CsRbMgI4 in I4mm by PET-OMAD-S (machine-learned potential) => compression modulus 12 GPa
YZr5N6 in C2/m by DFT-PBEsol => compression modulus 252 GPa
V7W2Mo2 in C2/m by PET-OMAD-S (machine-learned potential) => compression modulus 205 GPa
BaPt2As2 in I4/mmm by MACE-MPA-0 (machine-learned potential) => compression modulus 87 GPa
Zr3TiW2Si4 in Amm2 by DFT-PBEsol => compression modulus 185 GPa
Sn5GeN8 in R-3m by DFT-r2SCAN => compression modulus 192 GPa
BaAcO2I in I4mm by MACE-MPA-0 (machine-learned potential) => compression modulus 35 GPa
Ti2WCo in Cmmm by vdW-DF2 => compression modulus 157 GPa
ordered Mg0.25Cd0.75S0.75Se0.25 in Cm by DFT-PBEsol => compression modulus 57 GPa
ordered PdIn0.5Ga0.5 in P63/mmc by DFT-PBEsol => compression modulus 135 GPa
ordered Pt2AgSe0.5S2.5 in Cm by PET-OMat-S+D3(BJ) (machine-learned potential) => compression modulus 78 GPa
BaAl2S4 (barium thioaluminate) in I422 by MACE-MPA-0 (machine-learned potential) => compression modulus 34 GPa
Sc3Ni3Li2ZnAl3 in Imm2 by DFT-PBEsol => compression modulus 103 GPa
Ba4SnGeBi4 in Cm by PET-OMat-S+D3(BJ) (machine-learned potential) => compression modulus 30 GPa
MgAuCu2 in I4/mmm by DFT-PBEsol => compression modulus 124 GPa
HfH2Se2 in C2/m by DFT-PBEsol (remark: doubtful: it relaxed to a cell whose proportions differ from the given one's by over 8%) => compression modulus 12 GPa